Simulation summary

tetragonal Hf<sub>2</sub>Ge in I4/mcm, +1% uniaxial strain parallel to [110]
functional: PET-MAD-S 1.6 (machine-learned potential)
cell volume per atom: 19.2 Å3/atom

monoclinic Ca<sub>4</sub>Pd<sub>4</sub>ZnHg in C2/m
functional: DFT-HSE06
cell volume per atom: 22.4 Å3/atom

rhombohedral V<sub>3</sub>MoO<sub>6</sub> in R3
functional: r2SCAN+D3(BJ)
remark: doubtful
cell volume per atom: 10.1 Å3/atom

Ti2B in R3m
functional: HISS
cell volume per atom: 13.0 Å3/atom